Simulation summary

| compound | space group | method | remark | energy of mixing ΔE_mix (reference states: CaCu2Si2N and BaCu2Si2N, both in space group I4/mmm) [meV per atom] |
|---|---|---|---|---|
| orthorhombic ordered Ba0.5Ca0.5Cu2Si2N | #65 | HSE | doubtful: the cell and its end members may not have kept one structure | 18.58 |